Calculated properties

bare Cu(111) as against amorphous SiO₂ with 4.1 × 10¹⁴ OH/cm², initial uptake of HfCl4 after the inhibitor 1,2,4-triazole (100 Pa; a layer with a one-molecule gap in each cell wherever it stays), precursor at 10 Pa by transition-state theory on r²SCAN+rVV10 (no better than guessing on published processes) (remark: this method missed its lab check on sticking probabilities; first steps on ideal surfaces, not a film's selectivity; one patch of a glass that a learned potential made; the slab has a lower form; this approach missed its lab check on selectivity; uptake on Cu(111) may be too high) → decadic logarithm of the uptake rate ratio r(Cu(111))/r(SiO₂) at 150 °C 0.0, decadic logarithm of the uptake rate ratio r(Cu(111))/r(SiO₂) at 250 °C 0.0